DFT results

Formula & Space group & Case & Theory & Average outward breathing displacement of the defect's nearest neighbours [Å] & Displacement d_max of the most displaced host atom [Å] \\
\hline
Ta3NbW4 & Pmmm & neutral Ta vacancy (site 2 of 2), 32-atom cell & r2SCAN meta-GGA & -0.069 & 0.075 \\
La3Pt3Ge & P-1 & neutral lanthanum-site vacancy (V(La)) (15-fold site), calculated in a cell of 28 atoms & r2SCAN meta-GGA & -0.053 & 0.408 \\
Sr2Bi3 & Pnna & neutral strontium-site vacancy (V(Sr)) (site 2 of 2), calculated in a cell of 40 atoms & r2SCAN meta-GGA & -0.058 & 0.161 \\
Ru3GaAl2 & Cmmm & neutral gallium-site vacancy (V(Ga)), calculated in a cell of 24 atoms & r2SCAN meta-GGA & -0.073 & 0.093 \\